{"formula": "SiO2 on the {0001} faces of 4H-SiC", "case": "Si atom (bonded to 4 O at 1.56 to 1.81 Å; 3.0 Å from the defect's centre; 4.8 Å into the amorphous SiO2 from the interface at the C face (000-1) of 4H-SiC) at an O vacancy (charge +2; 2.5 Å into the amorphous SiO2 from the interface at the C face (000-1) of 4H-SiC) in a stack", "xc": "PBEsol ΔSCF on HSE06 geometries", "remark": "atoms' shifts narrowly missed their lab check; one small model of the interface; atoms move off their sites; a final state kept from drawing electrons into an empty level; the frozen core made Si's shifts 12% too large in test molecules", "final-state (screening) part of the Si 2p shift (relative to the same atom without the defect) [eV]": 0.04}
{"formula": "a-SiO2 between two Mo(110) contacts (1.8 extra O/nm²)", "case": "O atom (bonded to 1 Si at 1.57 Å and 1 Mg at 1.84 Å with an angle of 123°; bonded to the added Mg; 4.6 Å into the amorphous SiO2 from the electrode's outer plane) at Mg on Si's site (3.2 Å into the amorphous SiO2 from the electrode's outer plane) in a stack", "xc": "PBEsol ΔSCF on r²SCAN geometries", "remark": "atoms' shifts narrowly missed their lab check; one small model of the interface; the stack has a lower, rebuilt form; includes a wider rearrangement of the stack", "core-level O 1s binding-energy shift (relative to the same atom without the defect) [eV]": -1.34, "initial-state part of the O 1s shift (relative to the same atom without the defect) [eV]": -1.42, "final-state (screening) part of the O 1s shift (relative to the same atom without the defect) [eV]": 0.08}
{"formula": "zinc-blende GaAs", "sg": "F-43m", "case": "Ag on Ga's site, in its lowest form at each charge", "xc": "DFT (r2SCAN)", "relaxation volume (charge -2, Fermi level at the valence band top) [Å³]": 7.1, "relaxation volume (charge -2, Fermi level at the conduction band bottom) [Å³]": -28.4, "slope of the formation energy with tensile biaxial strain in the (001) plane (charge -2, Fermi level at the valence band top) [meV/%]": -37, "slope of the formation energy with tensile strain under uniaxial stress along [110] (charge -2, Fermi level at the valence band top) [meV/%]": -18}
{"formula": "cubic scandium oxide", "case": "H_i–Zr_Sc pair, charge 0, on the Sc site with 6 O at 2.08 to 2.16 Å, atom: Zr with 1 H at 2.03 Å and 6 O at 2.07 to 2.22 Å, part of the defect", "xc": "PBEsol ΔSCF on r²SCAN geometries", "remark": "such values missed their lab check, which had only other elements", "core-level Zr 3d binding-energy shift (relative to Zr on Sc's site at charge +1) [eV]": -0.41}